| formula | symmetry | case | method | E_ord (MLIP energies, cells relaxed with the MLIP and not DFT) [meV per atom] |
|---|---|---|---|---|
| K2 Li1 O9 Sb3 | #34 | pair: K Li | a learned potential, in random cells that it relaxed and DFT didn't | 10 |
| Fe4 Hf1 Mn3 Ta3 Zn1 | #156 | pair: Fe Mn | a learned potential, in random cells that it relaxed and DFT didn't | 9 |